Calculated properties

Formula & Symmetry & Case & Theory & Remark & Result \\
\hline
3C-SiC & No. 216 & point defect P$_{Si}$, 1×10²⁰ cm⁻³ of defects in the +1 charge state, neglecting phonon-carrier scattering & PBEsol (partly with r2SCAN force constants) + T-matrix and Boltzmann transport & the same calculation in r2SCAN missed its lab check on dopants that give free carriers; the defect's scattering is probably a little low & average inverse relaxation time for phonon-defect scattering at 2 THz (force-constant change ΔK only) 0.0040 ns⁻¹; average inverse relaxation time for phonon-defect scattering at 3 THz (force-constant change ΔK only) 0.021 ns⁻¹; average inverse relaxation time for phonon-defect scattering at 4 THz (force-constant change ΔK only) 0.083 ns⁻¹; average inverse relaxation time for phonon-defect scattering at 6 THz (force-constant change ΔK only) 0.88 ns⁻¹; average inverse relaxation time for phonon-defect scattering at 8 THz (force-constant change ΔK only) 5.1 ns⁻¹; average inverse relaxation time for phonon-defect scattering at 12 THz (force-constant change ΔK only) 9.6 ns⁻¹ \\
monoclinic HfO2 & P21/c & C on O's site, threefold O site, charge +4, C relaxed off the site, like an interstitial beside a vacancy, no free-carrier scattering, 1e20 defects/cm³ & HSE06 (partly with r2SCAN force constants) + T-matrix and Boltzmann transport & the same calculation in r2SCAN missed its lab check on dopants that give free carriers; the defect's scattering is probably a little low; the host's anharmonic force constants fit less well than usual & average inverse relaxation time for phonon-defect scattering at 1.5 THz (force-constant change ΔK only) 17 ns⁻¹; average inverse relaxation time for phonon-defect scattering at 2 THz (force-constant change ΔK only) 61 ns⁻¹; average inverse relaxation time for phonon-defect scattering at 3 THz (force-constant change ΔK only) 120 ns⁻¹; average inverse relaxation time for phonon-defect scattering at 4 THz (force-constant change ΔK only) 130 ns⁻¹; average inverse relaxation time for phonon-defect scattering at 6 THz (force-constant change ΔK only) 160 ns⁻¹; average inverse relaxation time for phonon-defect scattering at 8 THz (force-constant change ΔK only) 170 ns⁻¹ \\
AlAs & - & point defect Zn$_{i}$, 1×10²⁰ cm⁻³ of defects in the +2 charge state, neglecting phonon-carrier scattering & r2SCAN + T-matrix and Boltzmann transport & this method missed its lab check on dopants that give free carriers; the defect's scattering is probably a little low & average inverse relaxation time for phonon-defect scattering at 0.5 THz (force-constant change ΔK only) 0.0018 ns⁻¹; average inverse relaxation time for phonon-defect scattering at 1 THz (force-constant change ΔK only) 0.042 ns⁻¹; average inverse relaxation time for phonon-defect scattering at 1.5 THz (force-constant change ΔK only) 0.42 ns⁻¹; average inverse relaxation time for phonon-defect scattering at 2 THz (force-constant change ΔK only) 4.8 ns⁻¹; average inverse relaxation time for phonon-defect scattering at 3 THz (force-constant change ΔK only) 52 ns⁻¹; average inverse relaxation time for phonon-defect scattering at 4 THz (force-constant change ΔK only) 54 ns⁻¹ \\
β-Ga$_2$O$_3$ & No. 12 & point defect Cl$_{O}$, 1 × 10²⁰ defects per cm³ in charge state +1, on the three-coordinate oxygen site next to two octahedrally coordinated gallium atoms, excluding scattering by free carriers & HSE06 (partly with r2SCAN force constants) + T-matrix and Boltzmann transport & the same calculation in r2SCAN missed its lab check on dopants that give free carriers; the defect's scattering is probably a little low & average inverse relaxation time for phonon-defect scattering at 1.5 THz (force-constant change ΔK only) 1.1 ns⁻¹; average inverse relaxation time for phonon-defect scattering at 2 THz (force-constant change ΔK only) 5.4 ns⁻¹; average inverse relaxation time for phonon-defect scattering at 3 THz (force-constant change ΔK only) 31 ns⁻¹; average inverse relaxation time for phonon-defect scattering at 4 THz (force-constant change ΔK only) 62 ns⁻¹; average inverse relaxation time for phonon-defect scattering at 6 THz (force-constant change ΔK only) 66 ns⁻¹ \\
AlN & - & point defect O$_{N}$, q = -1, O relaxed off-site, no electron–phonon scattering, defect density 1e20 cm⁻³ & PBEsol (partly with r2SCAN force constants) + T-matrix and Boltzmann transport & the same calculation in r2SCAN missed its lab check on dopants that give free carriers; the defect's scattering is probably a little low & average inverse relaxation time for phonon-defect scattering at 2 THz (force-constant change ΔK only) 8.4 ns⁻¹; average inverse relaxation time for phonon-defect scattering at 3 THz (force-constant change ΔK only) 220 ns⁻¹; average inverse relaxation time for phonon-defect scattering at 4 THz (force-constant change ΔK only) 45 ns⁻¹; average inverse relaxation time for phonon-defect scattering at 6 THz (force-constant change ΔK only) 110 ns⁻¹; average inverse relaxation time for phonon-defect scattering at 8 THz (force-constant change ΔK only) 110 ns⁻¹; average inverse relaxation time for phonon-defect scattering at 12 THz (force-constant change ΔK only) 110 ns⁻¹ \\
zincblende GeSi & No. 216 & point defect B$_{Si}$, ordered structure, -1 charge state, defect concentration 1×10²⁰ cm⁻³, electron-phonon scattering neglected & PBEsol (partly with r2SCAN force constants) + T-matrix and Boltzmann transport & the same calculation in r2SCAN missed its lab check on dopants that give free carriers; the real, disordered material conducts heat much less well & average inverse relaxation time for phonon-defect scattering at 0.5 THz (force-constant change ΔK only) 0.00076 ns⁻¹; average inverse relaxation time for phonon-defect scattering at 1 THz (force-constant change ΔK only) 0.017 ns⁻¹; average inverse relaxation time for phonon-defect scattering at 1.5 THz (force-constant change ΔK only) 0.13 ns⁻¹; average inverse relaxation time for phonon-defect scattering at 2 THz (force-constant change ΔK only) 1.2 ns⁻¹; average inverse relaxation time for phonon-defect scattering at 3 THz (force-constant change ΔK only) 32 ns⁻¹; average inverse relaxation time for phonon-defect scattering at 4 THz (force-constant change ΔK only) 46 ns⁻¹ \\
InP & - & point defect Pb$_{In}$, 1×10²⁰ cm⁻³ of defects in the +1 charge state, neglecting phonon-carrier scattering & r2SCAN + T-matrix and Boltzmann transport & this method missed its lab check on dopants that give free carriers; the defect's scattering is probably a little low & average inverse relaxation time for phonon-defect scattering at 0.5 THz (force-constant change ΔK only) 0.0026 ns⁻¹; average inverse relaxation time for phonon-defect scattering at 1 THz (force-constant change ΔK only) 0.060 ns⁻¹; average inverse relaxation time for phonon-defect scattering at 1.5 THz (force-constant change ΔK only) 0.89 ns⁻¹; average inverse relaxation time for phonon-defect scattering at 2 THz (force-constant change ΔK only) 12 ns⁻¹; average inverse relaxation time for phonon-defect scattering at 3 THz (force-constant change ΔK only) 4.9 ns⁻¹ \\
zincblende AlP & - & point defect Cu$_{i}$, 1×10²⁰ cm⁻³ of defects in the +1 charge state, neglecting phonon-carrier scattering & HSE06 (partly with r2SCAN force constants) + T-matrix and Boltzmann transport & the same calculation in r2SCAN missed its lab check on dopants that give free carriers; the defect's scattering is probably a little low & average inverse relaxation time for phonon-defect scattering at 1 THz (force-constant change ΔK only) 0.0067 ns⁻¹; average inverse relaxation time for phonon-defect scattering at 1.5 THz (force-constant change ΔK only) 0.049 ns⁻¹; average inverse relaxation time for phonon-defect scattering at 2 THz (force-constant change ΔK only) 0.24 ns⁻¹; average inverse relaxation time for phonon-defect scattering at 3 THz (force-constant change ΔK only) 5.0 ns⁻¹; average inverse relaxation time for phonon-defect scattering at 4 THz (force-constant change ΔK only) 26 ns⁻¹; average inverse relaxation time for phonon-defect scattering at 6 THz (force-constant change ΔK only) 47 ns⁻¹ \\
bixbyite In$_2$O$_3$ & - & point defect C$_{O}$, q = -1, 1 unpaired spin, defect density 1e20 cm⁻³, without phonon-carrier scattering & HSE06 (partly with r2SCAN force constants) + T-matrix and Boltzmann transport & the same calculation in r2SCAN missed its lab check on dopants that give free carriers; the defect's scattering is probably a little low; leaves out scattering by the defect's spin or reorientation; the change in the bonds probably reaches beyond the atoms calculated & average inverse relaxation time for phonon-defect scattering at 0.5 THz (force-constant change ΔK only) 0.028 ns⁻¹; average inverse relaxation time for phonon-defect scattering at 1 THz (force-constant change ΔK only) 0.44 ns⁻¹; average inverse relaxation time for phonon-defect scattering at 1.5 THz (force-constant change ΔK only) 2.4 ns⁻¹; average inverse relaxation time for phonon-defect scattering at 2 THz (force-constant change ΔK only) 9.0 ns⁻¹; average inverse relaxation time for phonon-defect scattering at 3 THz (force-constant change ΔK only) 42 ns⁻¹; average inverse relaxation time for phonon-defect scattering at 4 THz (force-constant change ΔK only) 44 ns⁻¹ \\
GaAs & - & point defect Cl$_{As}$, neutral, Cl relaxed off-center, defect concentration 1 × 10²⁰ cm⁻³ & HSE06 (partly with r2SCAN force constants) + T-matrix and Boltzmann transport & the same calculation in r2SCAN missed its lab check; rough, as an atom is too loosely held to be harmonic & average inverse relaxation time for phonon-defect scattering at 0.5 THz (force-constant change ΔK only) 1.7 ns⁻¹; average inverse relaxation time for phonon-defect scattering at 1 THz (force-constant change ΔK only) 260 ns⁻¹; average inverse relaxation time for phonon-defect scattering at 1.5 THz (force-constant change ΔK only) 140 ns⁻¹; average inverse relaxation time for phonon-defect scattering at 2 THz (force-constant change ΔK only) 75 ns⁻¹; average inverse relaxation time for phonon-defect scattering at 3 THz (force-constant change ΔK only) 81 ns⁻¹; average inverse relaxation time for phonon-defect scattering at 4 THz (force-constant change ΔK only) 230 ns⁻¹ \\
GaN & - & point defect S$_{N}$, 1×10²⁰ cm⁻³ of defects in the +1 charge state, neglecting phonon-carrier scattering & PBEsol (partly with r2SCAN force constants) + T-matrix and Boltzmann transport & the same calculation in r2SCAN missed its lab check on dopants that give free carriers; the defect's scattering is probably a little low & average inverse relaxation time for phonon-defect scattering at 1 THz (force-constant change ΔK only) 0.019 ns⁻¹; average inverse relaxation time for phonon-defect scattering at 1.5 THz (force-constant change ΔK only) 0.11 ns⁻¹; average inverse relaxation time for phonon-defect scattering at 2 THz (force-constant change ΔK only) 0.48 ns⁻¹; average inverse relaxation time for phonon-defect scattering at 3 THz (force-constant change ΔK only) 6.4 ns⁻¹; average inverse relaxation time for phonon-defect scattering at 4 THz (force-constant change ΔK only) 66 ns⁻¹; average inverse relaxation time for phonon-defect scattering at 6 THz (force-constant change ΔK only) 36 ns⁻¹ \\
ZnO & - & point defect P$_{O}$, 1×10²⁰ cm⁻³ of defects in the -1 charge state, neglecting phonon-carrier scattering & HSE06 (partly with r2SCAN force constants) + T-matrix and Boltzmann transport & the same calculation in r2SCAN missed its lab check on dopants that give free carriers; the defect's scattering is probably a little low; the change in the bonds probably reaches beyond the atoms calculated; the longest shear waves are probably too slow & average inverse relaxation time for phonon-defect scattering at 0.5 THz (force-constant change ΔK only) 0.032 ns⁻¹; average inverse relaxation time for phonon-defect scattering at 1 THz (force-constant change ΔK only) 0.50 ns⁻¹ \\
diamond (C) & - & point defect N$_{i}$, 1×10²⁰ cm⁻³ of defects in the +1 charge state, neglecting phonon-carrier scattering & r2SCAN + T-matrix and Boltzmann transport & this method missed its lab check on dopants that give free carriers & average inverse relaxation time for phonon-defect scattering at 4 THz (force-constant change ΔK only) 2.8 ns⁻¹; average inverse relaxation time for phonon-defect scattering at 6 THz (force-constant change ΔK only) 23 ns⁻¹; average inverse relaxation time for phonon-defect scattering at 8 THz (force-constant change ΔK only) 160 ns⁻¹; average inverse relaxation time for phonon-defect scattering at 12 THz (force-constant change ΔK only) 220 ns⁻¹; average inverse relaxation time for phonon-defect scattering at 16 THz (force-constant change ΔK only) 140 ns⁻¹; average inverse relaxation time for phonon-defect scattering at 24 THz (force-constant change ΔK only) 100 ns⁻¹ \\
AlSb & - & point defect B$_{Sb}$, 1×10²⁰ cm⁻³ of defects in the -2 charge state, neglecting phonon-carrier scattering & HSE06 (partly with r2SCAN force constants) + T-matrix and Boltzmann transport & the same calculation in r2SCAN missed its lab check on dopants that give free carriers; the defect's scattering is probably a little low & average inverse relaxation time for phonon-defect scattering at 0.5 THz (force-constant change ΔK only) 0.010 ns⁻¹; average inverse relaxation time for phonon-defect scattering at 1 THz (force-constant change ΔK only) 0.27 ns⁻¹; average inverse relaxation time for phonon-defect scattering at 1.5 THz (force-constant change ΔK only) 2.9 ns⁻¹; average inverse relaxation time for phonon-defect scattering at 2 THz (force-constant change ΔK only) 22 ns⁻¹; average inverse relaxation time for phonon-defect scattering at 3 THz (force-constant change ΔK only) 61 ns⁻¹ \\
beta-Si3N4 & P63/m & interstitial Li, charge +1, no free-carrier scattering, 1e20 defects/cm³ & PBEsol (partly with r2SCAN force constants) + T-matrix and Boltzmann transport & the same calculation in r2SCAN missed its lab check on dopants that give free carriers; the defect's scattering is probably a little low; this method makes the pure crystal's conductivity far too high; rough, as an atom is too loosely held to be harmonic & average inverse relaxation time for phonon-defect scattering at 2 THz (force-constant change ΔK only) 0.15 ns⁻¹; average inverse relaxation time for phonon-defect scattering at 3 THz (force-constant change ΔK only) 0.85 ns⁻¹; average inverse relaxation time for phonon-defect scattering at 4 THz (force-constant change ΔK only) 1.5 ns⁻¹; average inverse relaxation time for phonon-defect scattering at 6 THz (force-constant change ΔK only) 18 ns⁻¹; average inverse relaxation time for phonon-defect scattering at 8 THz (force-constant change ΔK only) 28 ns⁻¹; average inverse relaxation time for phonon-defect scattering at 12 THz (force-constant change ΔK only) 29 ns⁻¹ \\
MgO & - & point defect Ca$_{Mg}$, neutral defects at 1e20 cm⁻³ & HSE06 (partly with r2SCAN force constants) + T-matrix and Boltzmann transport & the same calculation in r2SCAN missed its lab check & average inverse relaxation time for phonon-defect scattering at 2 THz (force-constant change ΔK only) 0.083 ns⁻¹; average inverse relaxation time for phonon-defect scattering at 3 THz (force-constant change ΔK only) 0.43 ns⁻¹; average inverse relaxation time for phonon-defect scattering at 4 THz (force-constant change ΔK only) 1.5 ns⁻¹; average inverse relaxation time for phonon-defect scattering at 6 THz (force-constant change ΔK only) 8.7 ns⁻¹; average inverse relaxation time for phonon-defect scattering at 8 THz (force-constant change ΔK only) 41 ns⁻¹; average inverse relaxation time for phonon-defect scattering at 12 THz (force-constant change ΔK only) 130 ns⁻¹ \\
zincblende BP & - & point defect Al$_{i}$, 1×10²⁰ cm⁻³ of defects in the +3 charge state, neglecting phonon-carrier scattering & HSE06 (partly with r2SCAN force constants) + T-matrix and Boltzmann transport & the same calculation in r2SCAN missed its lab check on dopants that give free carriers; from a small supercell, whose images affect the defect strongly & average inverse relaxation time for phonon-defect scattering at 1.5 THz (force-constant change ΔK only) 0.015 ns⁻¹; average inverse relaxation time for phonon-defect scattering at 2 THz (force-constant change ΔK only) 0.048 ns⁻¹; average inverse relaxation time for phonon-defect scattering at 3 THz (force-constant change ΔK only) 0.27 ns⁻¹; average inverse relaxation time for phonon-defect scattering at 4 THz (force-constant change ΔK only) 0.99 ns⁻¹; average inverse relaxation time for phonon-defect scattering at 6 THz (force-constant change ΔK only) 8.8 ns⁻¹; average inverse relaxation time for phonon-defect scattering at 8 THz (force-constant change ΔK only) 61 ns⁻¹ \\
Si & - & point defect Ni$_{i}$, neutral defects at 1e20 cm⁻³ & HSE06 (partly with r2SCAN force constants) + T-matrix and Boltzmann transport & the same calculation in r2SCAN missed its lab check; rough, as an atom is too loosely held to be harmonic & average inverse relaxation time for phonon-defect scattering at 1 THz (force-constant change ΔK only) 0.015 ns⁻¹; average inverse relaxation time for phonon-defect scattering at 1.5 THz (force-constant change ΔK only) 0.082 ns⁻¹; average inverse relaxation time for phonon-defect scattering at 2 THz (force-constant change ΔK only) 0.31 ns⁻¹; average inverse relaxation time for phonon-defect scattering at 3 THz (force-constant change ΔK only) 3.8 ns⁻¹; average inverse relaxation time for phonon-defect scattering at 4 THz (force-constant change ΔK only) 51 ns⁻¹; average inverse relaxation time for phonon-defect scattering at 6 THz (force-constant change ΔK only) 82 ns⁻¹ \\
alpha-Al2O3 & R-3c & C on O's site, charge -2, no free-carrier scattering, 1e20 defects/cm³ & HSE06 (partly with r2SCAN force constants) + T-matrix and Boltzmann transport & the same calculation in r2SCAN missed its lab check on dopants that give free carriers; the defect's scattering is probably a little low; the change in the bonds probably reaches beyond the atoms calculated & average inverse relaxation time for phonon-defect scattering at 2 THz (force-constant change ΔK only) 0.46 ns⁻¹; average inverse relaxation time for phonon-defect scattering at 3 THz (force-constant change ΔK only) 2.4 ns⁻¹; average inverse relaxation time for phonon-defect scattering at 4 THz (force-constant change ΔK only) 8.5 ns⁻¹; average inverse relaxation time for phonon-defect scattering at 6 THz (force-constant change ΔK only) 130 ns⁻¹; average inverse relaxation time for phonon-defect scattering at 8 THz (force-constant change ΔK only) 150 ns⁻¹; average inverse relaxation time for phonon-defect scattering at 12 THz (force-constant change ΔK only) 170 ns⁻¹ \\
ZnSe & - & point defect Sn$_{Zn}$, 1×10²⁰ cm⁻³ of defects in the +2 charge state, neglecting phonon-carrier scattering & HSE06 (partly with r2SCAN force constants) + T-matrix and Boltzmann transport & the same calculation in r2SCAN missed its lab check on dopants that give free carriers; the defect's scattering is probably a little low; the change in the bonds probably reaches beyond the atoms calculated & average inverse relaxation time for phonon-defect scattering at 0.5 THz (force-constant change ΔK only) 0.026 ns⁻¹; average inverse relaxation time for phonon-defect scattering at 1 THz (force-constant change ΔK only) 0.50 ns⁻¹; average inverse relaxation time for phonon-defect scattering at 1.5 THz (force-constant change ΔK only) 6.0 ns⁻¹; average inverse relaxation time for phonon-defect scattering at 2 THz (force-constant change ΔK only) 56 ns⁻¹; average inverse relaxation time for phonon-defect scattering at 3 THz (force-constant change ΔK only) 27 ns⁻¹ \\
ZnInGaO$_4$ & No. 160 & point defect Sb$_{Zn}$, ordered structure, +3 charge state, defect concentration 1×10²⁰ cm⁻³, electron-phonon scattering neglected & HSE06 (partly with r2SCAN force constants) + T-matrix and Boltzmann transport & the same calculation in r2SCAN missed its lab check on dopants that give free carriers; the defect's scattering is probably a little low; the real, disordered material conducts heat much less well & average inverse relaxation time for phonon-defect scattering at 0.5 THz (force-constant change ΔK only) 0.082 ns⁻¹; average inverse relaxation time for phonon-defect scattering at 1 THz (force-constant change ΔK only) 1.4 ns⁻¹; average inverse relaxation time for phonon-defect scattering at 1.5 THz (force-constant change ΔK only) 11 ns⁻¹; average inverse relaxation time for phonon-defect scattering at 2 THz (force-constant change ΔK only) 67 ns⁻¹; average inverse relaxation time for phonon-defect scattering at 3 THz (force-constant change ΔK only) 78 ns⁻¹; average inverse relaxation time for phonon-defect scattering at 4 THz (force-constant change ΔK only) 94 ns⁻¹ \\
wurtzite BeO & No. 186 & point defect Sb$_{Be}$, 1×10²⁰ cm⁻³ of defects in the +1 charge state, neglecting phonon-carrier scattering & PBEsol (partly with r2SCAN force constants) + T-matrix and Boltzmann transport & the same calculation in r2SCAN missed its lab check on dopants that give free carriers; the defect's scattering is probably a little low & average inverse relaxation time for phonon-defect scattering at 3 THz (force-constant change ΔK only) 420 ns⁻¹; average inverse relaxation time for phonon-defect scattering at 4 THz (force-constant change ΔK only) 280 ns⁻¹; average inverse relaxation time for phonon-defect scattering at 6 THz (force-constant change ΔK only) 190 ns⁻¹; average inverse relaxation time for phonon-defect scattering at 8 THz (force-constant change ΔK only) 110 ns⁻¹; average inverse relaxation time for phonon-defect scattering at 12 THz (force-constant change ΔK only) 130 ns⁻¹; average inverse relaxation time for phonon-defect scattering at 16 THz (force-constant change ΔK only) 140 ns⁻¹ \\
InAs & - & point defect C$_{As}$, 1×10²⁰ cm⁻³ of defects in the -1 charge state, neglecting phonon-carrier scattering & r2SCAN + T-matrix and Boltzmann transport & this method missed its lab check on dopants that give free carriers; the defect's scattering is probably a little low; the host's gap nearly or wholly closes in this functional & average inverse relaxation time for phonon-defect scattering at 0.5 THz (force-constant change ΔK only) 0.023 ns⁻¹; average inverse relaxation time for phonon-defect scattering at 1 THz (force-constant change ΔK only) 1.0 ns⁻¹; average inverse relaxation time for phonon-defect scattering at 1.5 THz (force-constant change ΔK only) 22 ns⁻¹; average inverse relaxation time for phonon-defect scattering at 2 THz (force-constant change ΔK only) 69 ns⁻¹ \\
BN & No. 216 & point defect As$_{N}$, 1×10²⁰ cm⁻³ of defects in the +2 charge state, neglecting phonon-carrier scattering & HSE06 (partly with r2SCAN force constants) + T-matrix and Boltzmann transport & the same calculation in r2SCAN missed its lab check on dopants that give free carriers; the defect's scattering is probably a little low; rough, as its electronic state depends on the k-points; the force constants are rough & average inverse relaxation time for phonon-defect scattering at 3 THz (force-constant change ΔK only) 0.56 ns⁻¹; average inverse relaxation time for phonon-defect scattering at 4 THz (force-constant change ΔK only) 1.9 ns⁻¹; average inverse relaxation time for phonon-defect scattering at 6 THz (force-constant change ΔK only) 12 ns⁻¹; average inverse relaxation time for phonon-defect scattering at 8 THz (force-constant change ΔK only) 45 ns⁻¹; average inverse relaxation time for phonon-defect scattering at 12 THz (force-constant change ΔK only) 190 ns⁻¹; average inverse relaxation time for phonon-defect scattering at 16 THz (force-constant change ΔK only) 190 ns⁻¹ \\
Ge & - & point defect O$_{Ge}$, charge state -2, off-site O (interstitial–vacancy-like), free-carrier scattering neglected, defect concentration 1×10²⁰ cm⁻³ & PBEsol (partly with r2SCAN force constants) + T-matrix and Boltzmann transport & the same calculation in r2SCAN missed its lab check on dopants that give free carriers; rough, as its electronic state depends on the k-points; the host's gap nearly or wholly closes in this functional; rough, as it relaxed to another structure than r2SCAN's; that move may be an artifact of one k-point; rough, as its distortion may be an artifact of one k-point & average inverse relaxation time for phonon-defect scattering at 0.5 THz (force-constant change ΔK only) 0.79 ns⁻¹; average inverse relaxation time for phonon-defect scattering at 1 THz (force-constant change ΔK only) 150 ns⁻¹; average inverse relaxation time for phonon-defect scattering at 1.5 THz (force-constant change ΔK only) 78 ns⁻¹; average inverse relaxation time for phonon-defect scattering at 2 THz (force-constant change ΔK only) 110 ns⁻¹; average inverse relaxation time for phonon-defect scattering at 3 THz (force-constant change ΔK only) 90 ns⁻¹; average inverse relaxation time for phonon-defect scattering at 4 THz (force-constant change ΔK only) 130 ns⁻¹ \\
tetragonal rutile SnO$_2$ & - & point defect Li$_{Sn}$, 1×10²⁰ cm⁻³ of defects in the -3 charge state, neglecting phonon-carrier scattering & HSE06 (partly with r2SCAN force constants) + T-matrix and Boltzmann transport & the same calculation in r2SCAN missed its lab check on dopants that give free carriers; the defect's scattering is probably a little low & average inverse relaxation time for phonon-defect scattering at 1.5 THz (force-constant change ΔK only) 20 ns⁻¹; average inverse relaxation time for phonon-defect scattering at 2 THz (force-constant change ΔK only) 88 ns⁻¹; average inverse relaxation time for phonon-defect scattering at 3 THz (force-constant change ΔK only) 85 ns⁻¹; average inverse relaxation time for phonon-defect scattering at 4 THz (force-constant change ΔK only) 95 ns⁻¹; average inverse relaxation time for phonon-defect scattering at 6 THz (force-constant change ΔK only) 150 ns⁻¹; average inverse relaxation time for phonon-defect scattering at 8 THz (force-constant change ΔK only) 110 ns⁻¹ \\
GaP & - & point defect Ge$_{P}$, 1×10²⁰ cm⁻³ of defects in the -1 charge state, neglecting phonon-carrier scattering & PBEsol (partly with r2SCAN force constants) + T-matrix and Boltzmann transport & the same calculation in r2SCAN missed its lab check on dopants that give free carriers; the defect's scattering is probably a little low & average inverse relaxation time for phonon-defect scattering at 0.5 THz (force-constant change ΔK only) 0.0017 ns⁻¹; average inverse relaxation time for phonon-defect scattering at 1 THz (force-constant change ΔK only) 0.033 ns⁻¹; average inverse relaxation time for phonon-defect scattering at 1.5 THz (force-constant change ΔK only) 0.24 ns⁻¹; average inverse relaxation time for phonon-defect scattering at 2 THz (force-constant change ΔK only) 2.0 ns⁻¹; average inverse relaxation time for phonon-defect scattering at 3 THz (force-constant change ΔK only) 31 ns⁻¹ \\